La₂PbTiO₆ in No. 148 | GGA-PBEsol | frequency of the lowest Γ-point optical mode (negative values denote imaginary frequencies) 76.34 cm⁻¹ | average high-frequency dielectric constant 6.366 | n_avg (long-wavelength limit, mean over directions) 2.523 | n_e − n_o -0.087
γ-VH₂ | MACE-MPA-0 (machine-learned potential) | frequency of the lowest Γ-point optical mode (negative values denote imaginary frequencies) 1163 cm⁻¹
HfZrTi₂O₈ in No. 25 | GGA-PBEsol | frequency of the lowest Γ-point optical mode (negative values denote imaginary frequencies) -151.2 cm⁻¹
Lu₂ScAlO₆ in No. 123 | MACE-MPA-0 (machine-learned potential) | frequency of the lowest Γ-point optical mode (negative values denote imaginary frequencies) -264.8 cm⁻¹
GaAlP2 in P3m1, +1.6% uniaxial strain along [0001] | PET-MAD-S 1.6 (machine-learned potential) | frequency of the lowest Γ-point optical mode (negative values denote imaginary frequencies) 99.83 cm⁻¹
ScGaAl₂N₄ in No. 99, under uniaxial strain of -2% in the [100] direction | GGA-PBE | frequency of the lowest Γ-point optical mode (negative values denote imaginary frequencies) 148.9 cm⁻¹
LaScO₃ in No. 164 | MACE-MPA-0 (machine-learned potential) | frequency of the lowest Γ-point optical mode (negative values denote imaginary frequencies) 59.00 cm⁻¹
K₂NaCl₃ in No. 164, -2.4% (0001) biaxial strain | GGA-PBE | frequency of the lowest Γ-point optical mode (negative values denote imaginary frequencies) 73.84 cm⁻¹ | average high-frequency dielectric constant 2.391 | n_avg (long-wavelength limit, mean over directions) 1.546 | n_e − n_o 0.010
EuAlGe in P-6m2 | GGA-PBEsol | frequency of the lowest Γ-point optical mode (negative values denote imaginary frequencies) 56.68 cm⁻¹
Li₄AsH in No. 88 | WC | frequency of the lowest Γ-point optical mode (negative values denote imaginary frequencies) 69.33 cm⁻¹
BaAl₂ in No. 129 | PET-OMAD-S (machine-learned potential) | frequency of the lowest Γ-point optical mode (negative values denote imaginary frequencies) 79.67 cm⁻¹
NaAgClBr in No. 160, +1% (0001) biaxial strain | PBE+D3 | frequency of the lowest Γ-point optical mode (negative values denote imaginary frequencies) 66.58 cm⁻¹